## Bi₂PrO₄Br (P4/mmm), 600 K
r²SCAN results
median speed of heat-carrying phonons along the lowest-κ direction: 1.7 km/s
median τ of heat-carrying phonons along the direction of lowest κ: 22 ps

## ZnSr₂SbP (P2₁/m), 600 K
r2SCAN+rVV10 results
median group speed of heat-carrying modes in the direction of best heat conduction: 1.6 km/s
median relaxation time of heat-carrying phonons along the highest-κ direction: 3.9 ps